Computed values

| Compound | Space group | Theory | Result |
|---|---|---|---|
| Sc4TiAl3 | No. 123 | DFT (r2SCAN) | average Bader charge of Sc 1.25 e; average Bader charge of Ti -0.21 e; average Bader charge of Al -1.60 e |
| Sc6NiPd5 | Immm | DFT (r2SCAN) | bulk resistivity times mean free path along the axis where the product is largest 9.70 ×10⁻¹⁶ Ω m² |
| monoclinic silver antimony sulfide | No. 15 | DFT (r2SCAN) | energy separation ΔE to the next valence band 0.09 eV |
| Sr2Co3 | P-3m1 | r2SCAN+rVV10 | electric field gradient V_zz at Sr -6.84 ×10²¹ V/m²; EFG asymmetry parameter η at the Sr site 0.00; Sr quadrupolar coupling magnitude 50.4 MHz; highest NQR transition frequency for Sr 8.40 MHz |
| Pt6AgSb | No. 225 | DFT (r2SCAN) | bare intraband plasma frequency ħω_p 4.20 eV; lowest plasmon energy 23.36 eV; LSPR quality factor −ε′/ε″ (λ = 633 nm) 0.05; total solar absorptance of an opaque surface 37 %; VLT (10 nm film) 16 %; absorptive part ε_2 of the interband dielectric function averaged from 800 to 2500 nm 47 |
| Ca2Pt2In3Sn | No. 8 | DFT (r2SCAN) | bandwidth of hyperbolic dispersion 0.00 eV; absorptive part ε_2 of the interband dielectric function averaged from 800 to 2500 nm 26 |
| K2AgAuO4 | Amm2 | r2SCAN + spin-orbit coupling | spin splitting of the valence band 8 meV; valence-band spin-splitting constant 0.15 eV Å; magnitude of the conduction-band spin splitting 0.00 meV |
| Pd8Cu2Te | No. 12 | DFT (r2SCAN) | C44 56.8 GPa; C55 25.0 GPa; C66 52.8 GPa; C15 -24.8 GPa; C25 -4.1 GPa; C35 18.5 GPa |